Simulation summary

When the etch step (*O)3SiF + H2O(g) → (*O)2SiF(OH) + *OH (H2O breaking the Si-O back bond; once the site has reacted with 1 HF) on bare α-quartz SiO2(0001), closed by siloxane bridges (1.44 nm² cell) is calculated with RPBE//r²SCAN+rVV10 (remark: not checked against measurements), the pre-reaction adsorption energy (negative = favorable) is 0.04 eV, the ΔE (separated reactants → product) is 0.42 eV and the reaction energy from separated reactants to product at the most favorable site found is 0.31 eV.

When the reaction SiH2Br2(g) → SiH2Br* + Br* (dissociative adsorption) at two neighbouring rebonded atoms at a step's foot (bare Si and bare Si) on Si(001)-(2×1):H surface with SB steps of the rebonded type, bare only at the reaction site (in-plane supercell area 4.73 nm²) is calculated with r²SCAN+rVV10 (remark: not checked against measurements), the adsorption energy prior to reaction, negative for binding is -0.39 eV and the reaction energy ΔE, separated reactants → product is -2.69 eV.

We ran HSE06-D3(BJ)//r²SCAN+rVV10 on the reaction N-WCl4* + N2H4 → N-WCl3(NHNH2)* + HCl (co-reactant's ligand exchange; following N-H* + WCl5 → N-WCl4* + HCl; the grafted W is bonded to one N of the surface; one surface proton has also moved) on β-Si3N4(0001) with mixed NH2 (6.0 per nm²) and NH (6.0 per nm²) termination (in-plane supercell area 1.50 nm²) (remark: not checked against measurements) and found that its adsorption energy prior to reaction, negative for binding is -1.01 eV, its reaction energy with both reactants and products at infinite separation is 0.65 eV, its overall reaction energy at the best site found, separated reactants to separated products is 0.43 eV, its product-complex energy relative to the separated reactants (products adsorbed, not yet desorbed) is 0.21 eV and its product desorption energy is 0.45 eV.

When the reaction In(CH3)3(g) → In(CH3)2* + CH3* (dissociative adsorption) at two bonded surface atoms (bare Ge and bare Ge) on otherwise hydrogen-covered germanium (110) surface (in-plane supercell area 1.36 nm²) is calculated with rev-vdW-DF2//r²SCAN+rVV10 (remark: not checked against measurements), the adsorption energy prior to reaction, negative for binding is -0.57 eV and the reaction energy ΔE, separated reactants → product is -2.08 eV.